Calculated properties

* Y3ZnAl2 (P4/mmm): HSE06 atomic volume 23.2 Å³/atom
* Mo₃S₃Se₂Te (Cm): rVV10 atomic volume 20.8 Å³/atom
* B₂NP (I-42d), -2.4% (001) biaxial strain: PBEsol atomic volume 8.2 Å³/atom
* SnPb₂SrTe₄ (P4/mmm): PBEsol atomic volume 33.7 Å³/atom